Simulation summary

Compound, Symmetry, Functional, Result
Ca3IrLa, C2/m, DFT (r2SCAN), real dielectric function ε1(633 nm) -5.0; imaginary part of the dielectric function at 633 nm 8.3
LaRh6Si4, P-6m2, DFT (r2SCAN), bulk resistivity times mean free path along the axis where the product is largest 22.2 ×10⁻¹⁶ Ω m²